* C10H20Cl2N4Pd in P21/c: HSE06 hybrid DFT calculated min. direct gap 3.56 eV, calculated Eg^SOC 3.56 eV